Eu2Rh2Ge (space group Immm)
functional: PBE
magnetic moment: 2.7 Bohr magnetons per atom

Fe(OH)₂ (space group P3̄m1)
functional: r2SCAN+rVV10
D_calc: 3.69 g/cm3
signed distance to the hull of all other phases (positive above): 84 meV per atom
E_coh per atom: 4.20 eV/atom
experiment: density 3.4 g/cm³ (hexagonal, 298 K), cohesive energy 1918.9 kJ/mol (298.15 K, atomisation enthalpy at 298 K)

Na2PdSb2 (space group Cmcm)
functional: LDA
mean atomic volume: 24 A^3/atom

LaBiI₆ (space group P6̄)
functional: r2SCAN+rVV10
magnetic moment: 0.0 Bohr magnetons per atom